Calculated properties

We ran optPBE-vdW on chlorine replacing selenium in a sheet of Pd2 S1 Se1 Te2 (1 in 4) and found that its DOS within ~0.4 eV of E_F is 0.467 states/eV per atom.
We ran GGA-PBEsol on aluminum replacing boron (site 1 of 3) in tetragonal B4 Y1 (P4/mbm) (1 in 32) and found that its DOS within ~0.4 eV of E_F is 0.127 states/eV per atom.
When a neutral cobalt-site vacancy in tetragonal Co1 In6 (P4/mmm) (28-atom cell) is calculated with GGA-PBEsol, the DOS within ~0.4 eV of E_F is 0.573 states/eV per atom.
We ran GGA-PBEsol on tetragonal Ba2 Pd4 Sn3 Sr1 (P-4m2) and found that its DOS within ~0.4 eV of E_F is 0.616 states/eV per atom.
We ran r2SCAN+SOC on a neutral silicon-on-gallium antisite defect (4-fold site) in hexagonal Ba5 Ga5 Si1 (P-6m2) (33-atom cell) and found that its DOS within ~0.4 eV of E_F is 0.344 states/eV per atom.
We ran r²SCAN on hexagonal Ga4 La1 Pt6 (P-6m2) and found that its DOS within ~0.4 eV of E_F is 0.393 states/eV per atom.
We ran r2SCAN+SOC on a neutral zirconium-site vacancy (15-fold site) in orthorhombic Al1 S1 Zr3 (Cmcm) (30-atom cell) and found that its DOS within ~0.4 eV of E_F is 0.640 states/eV per atom.
We ran GGA-PBEsol on a neutral Nb vacancy in TiNbCSn (P-3m1) (32-atom cell) and found that its DOS within ~0.4 eV of E_F is 0.484 states/eV per atom.
We ran r²SCAN on a neutral zirconium-site vacancy (site 3 of 3) in triclinic C5 Hf1 Zr5 (P-1) (33-atom cell) and found that its DOS within ~0.4 eV of E_F is 0.269 states/eV per atom.
We ran optPBE-vdW on a neutral yttrium self-interstitial in orthorhombic As1 Ni2 Y5 (Fmmm) (32-atom cell) and found that its DOS within ~0.4 eV of E_F is 0.894 states/eV per atom.
When a neutral titanium-site vacancy (15-fold site) in monoclinic Sb5 Ti10 Zn1 (C2) (32-atom cell) is calculated with r2SCAN+SOC (remark: doubtful: the average over energy may be far from the value at the Fermi level itself, and can even change the other way), the DOS within ~0.4 eV of E_F is 0.859 states/eV per atom.
We ran GGA-PBEsol on Ti2ZnN MAX phase and found that its DOS within ~0.4 eV of E_F is 0.545 states/eV per atom.
When Pt4In7Fe (Amm2) (middle pair) is calculated with HSE, the DOS within ~0.4 eV of E_F is 0.354 states/eV per atom, the spin polarization near the Fermi level is -13.79 %, the net spin magnetic moment per cell is 7.221 μ_B and the largest single-site spin moment (m_max) is 3.646 μ_B.
We ran vdW-DF-C09 on T′-La2CuO4 and found that its DOS within ~0.4 eV of E_F is 0.325 states/eV per atom.
When a neutral titanium-on-tantalum antisite defect in trigonal Mo3 Ta1 Ti2 (P3m1) (36-atom cell) is calculated with r²SCAN, the DOS within ~0.4 eV of E_F is 0.996 states/eV per atom.
We ran GGA-PBEsol on a neutral tellurium-site vacancy (site 1 of 2) in triclinic As1 Bi2 La6 Te3 (P-1) (36-atom cell) and found that its DOS within ~0.4 eV of E_F is 0.542 states/eV per atom.